First-principles data

Task: estimate the HSE06 result for Cd on Hf's site in HfZrO4 [P-1] (an ordered alloy) (remark: this charge state isn't settled).
Answer: r_min(Cd–O), charge state q = -2 2.17 Å and displacement of Cd from the lattice site in charge state -2 0.08 Å